Computed values

r²SCAN predicts that Mg3Au12In (P4/mmm) has a shortest Au–Au distance of 2.89 Å, a dNN(Mg–Au) of 2.89 Å and a dNN(Au–In) of 2.92 Å. r²SCAN gives Cr₃TaS₈ (chromium tantalum sulfide) (R3̄m, No. 166) a dNN(Cr–S) of 2.37 Å and a dNN(Ta–S) of 2.44 Å. r²SCAN predicts that ScZrSeS (R3m, No. 160) has a dNN(Sc–S) of 2.57 Å, a dNN(Zr–S) of 2.61 Å and a dNN(Sc–Se) of 2.73 Å. r2SCAN+rVV10 predicts that ordered CsCd₀.₅Zn₀.₅P (Ibam, No. 72) has a dNN(Zn–P) of 2.53 Å, a dNN(Cd–P) of 2.70 Å and a dNN(Cs–P) of 3.41 Å. r2SCAN+rVV10 gives SrPbSe₂ (strontium lead selenide) (P4/mmm, No. 123) a dNN(Pb–Se) of 3.09 Å and a dNN(Sr–Se) of 3.09 Å. r²SCAN predicts that Cs3Ag2O4 (Cmcm) has a dNN(Ag–O) of 2.01 Å and a dNN(Cs–O) of 2.90 Å. r²SCAN predicts that intermetallic LaRhPdSn₂ (P2₁/m, No. 11) has a dNN(Rh–Sn) of 2.57 Å, a dNN(Pd–Sn) of 2.67 Å and a dNN(La–Pd) of 3.21 Å. r²SCAN predicts that intermetallic VRu₃Ga₂ (P4/mmm, No. 123) has a dNN(V–Ru) of 2.57 Å and a dNN(Ru–Ga) of 2.58 Å. r2SCAN+U+rVV10 gives MnH₂Br₄ (P1̄, No. 2) a dNN(H–Br) of 1.47 Å and a dNN(Mn–Br) of 2.65 Å. r2SCAN+rVV10 predicts that Zr₄GeTe₅ (C2/m, No. 12) has a dNN(Zr–Ge) of 2.69 Å and a dNN(Zr–Te) of 2.87 Å. r²SCAN predicts that ordered NbW₀.₈Mo₀.₂ (P4/mmm, No. 123) has a dNN(Nb–Mo) of 2.79 Å and a dNN(Nb–W) of 2.79 Å. r2SCAN+U predicts that Ca₂CrO₄Cl (Pbcm, No. 57) has a dNN(Cr–O) of 1.69 Å, a dNN(Ca–O) of 2.37 Å and a dNN(Ca–Cl) of 2.81 Å. r2SCAN+U gives MnAl₂Sb₂(PO₄)₆ (P2₁/c, No. 14) a dNN(P–O) of 1.49 Å, a dNN(Al–O) of 1.84 Å, a dNN(Sb–O) of 1.93 Å and a dNN(Mn–O) of 2.21 Å. r2SCAN+U+rVV10 gives K2MnSnCl6 (P-1) a dNN(Mn–Cl) of 2.53 Å, a dNN(Sn–Cl) of 2.80 Å and a dNN(K–Cl) of 3.10 Å. r²SCAN predicts that DyAlGe (dysprosium aluminum germanide) (Cmcm, No. 63) has a dNN(Al–Ge) of 2.71 Å and a dNN(Dy–Ge) of 2.93 Å. r²SCAN predicts that ordered SrCu₂Sn₁.₅Ge₀.₅ (P4̄m2, No. 115) has a dNN(Cu–Ge) of 2.60 Å, a dNN(Cu–Sn) of 2.60 Å and a dNN(Sr–Sn) of 3.41 Å. r²SCAN gives SrBi₂PuO₈ (strontium bismuth plutonium oxide) (Cmmm, No. 65) a dNN(Pu–O) of 2.01 Å, a dNN(Bi–O) of 2.17 Å and a dNN(Sr–O) of 2.41 Å. r²SCAN predicts that intermetallic Ca₂Ni₂In (Immm, No. 71) has a shortest Ni–Ni distance of 2.41 Å, a dNN(Ni–In) of 2.64 Å and a dNN(Ca–Ni) of 3.02 Å. r²SCAN predicts that ordered Ba₀.₅Sr₀.₅Sn₂ (F4̄3m, No. 216) has a shortest Sn–Sn distance of 3.09 Å, a dNN(Ba–Sn) of 3.78 Å and a dNN(Sr–Sn) of 3.81 Å. r2SCAN+rVV10 predicts that La₆P₃SeS₂ (C2/m, No. 12) has a dNN(La–P) of 2.94 Å, a dNN(La–S) of 3.01 Å and a dNN(La–Se) of 3.06 Å. r²SCAN gives Cs₂Tl₃AgF₁₂ (cesium thallium silver fluoride) (R3̄m, No. 166) a dNN(Tl–F) of 2.08 Å, a dNN(Ag–F) of 2.47 Å and a dNN(Cs–F) of 3.09 Å. r2SCAN+U gives Mn₃Fe₂O₈ (manganese iron oxide) (Pmn2₁, No. 31) a dNN(Mn–O) of 1.88 Å and a dNN(Fe–O) of 1.90 Å. r²SCAN predicts that intermetallic CrNi₅Pt₆ (Immm, No. 71) has a dNN(Ni–Pt) of 2.61 Å and a dNN(Cr–Pt) of 2.65 Å. r²SCAN gives intermetallic Pd₂Al (Pnma, No. 62) a dNN(Pd–Al) of 2.55 Å.